LAK on r2SCAN geometries run on amorphous In-Zn oxide (In:Zn = 1:5), Zn atom (bonded to 4 O at 1.95 to 2.04 Å), defect-free, quenched sample 5 (remark: such values missed their lab check; a learned potential made the glass) finished: ⁶⁷Zn quadrupolar coupling constant C_Q = 33.3 MHz
LAK on r2SCAN geometries run on amorphous InGaZnO_x (In/Ga/Zn molar ratio 1/1/4), Zn atom (bonded to 4 O at 1.96 to 2.00 Å), defect-free, melt-quenched sample 6 (remark: such values missed their lab check; a learned potential made the glass) finished: ⁶⁷Zn quadrupolar coupling constant C_Q = -19.1 MHz
LAK on r2SCAN geometries run on amorphous GaZnO_x (Ga/Zn = 1/5), Zn atom (bonded to 4 O at 1.96 to 2.04 Å) (the lower in coupling of 2 such), defect-free, melt-quenched sample 5 (remark: such values missed their lab check; a learned potential made the glass) finished: ⁶⁷Zn quadrupolar coupling constant C_Q = 25.8 MHz
LAK on r2SCAN geometries run on amorphous InZnO_x (In/Zn = 1/3), Zn atom (neighbours O at 1.87, 1.87 and 1.90 Å; nearest metal Zn at 2.74 Å; 3.6 Å from the defect) at interstitial H (charge +1; as a hydroxyl; nearest metals Zn at 2.4 Å, Zn at 2.5 Å, In at 2.6 Å, In at 2.9 Å and Zn at 2.9 Å) (remark: such values missed their lab check; a learned potential made the glass; includes a lasting rearrangement of the glass) finished: ⁶⁷Zn quadrupolar coupling constant C_Q = 57.5 MHz, EFG asymmetry parameter η = 0.18
r2SCAN with semicore states run on amorphous GaZnO_x (Ga/Zn = 1/2), Zn atom (bonded to 4 O at 1.95 to 2.04 Å), defect-free, melt-quenched sample 7 (remark: such values missed their lab check; a learned potential made the glass) finished: ⁶⁷Zn quadrupolar coupling constant C_Q = 21.9 MHz
r2SCAN meta-GGA run on amorphous InGaZnO_x (In/Ga/Zn molar ratio 5/1/6), Zn atom (bonded to 5 O; to 4 O without the defect; 2.64 Å from the defect) at interstitial H (charge -1; as a hydroxyl; nearest metals Zn at 2.3 Å, Zn at 2.6 Å, In at 2.7 Å, In at 2.9 Å and In at 2.9 Å) (remark: such values missed their lab check; a learned potential made the glass; it may ionize in a larger cell; metals trap two of the electrons, and in HSE06 such forms are almost never as stable as charge +1; includes a lasting rearrangement of the glass) finished: ⁶⁷Zn quadrupolar coupling constant C_Q = 10.6 MHz, EFG asymmetry parameter η = 0.64
LAK on r2SCAN geometries run on amorphous InZnO_x (In/Zn = 1/2), Zn atom (bonded to 4 O at 1.92 to 2.11 Å), defect-free, melt-quenched sample 5 (remark: such values missed their lab check; a learned potential made the glass) finished: ⁶⁷Zn quadrupolar coupling constant C_Q = 24.9 MHz
r2SCAN meta-GGA run on amorphous Ga-Zn oxide (Ga:Zn = 1:1), Zn atom (bonded to 4 O; 3.10 Å from the defect) at interstitial H (charge +1; as a hydroxyl; nearest metals Ga at 2.4 Å, Zn at 2.5 Å, Ga at 2.6 Å, Zn at 3.1 Å and Zn at 3.1 Å) (remark: such values missed their lab check; a learned potential made the glass; includes a lasting rearrangement of the glass) finished: ⁶⁷Zn quadrupolar coupling constant C_Q = 30.5 MHz, EFG asymmetry parameter η = 0.40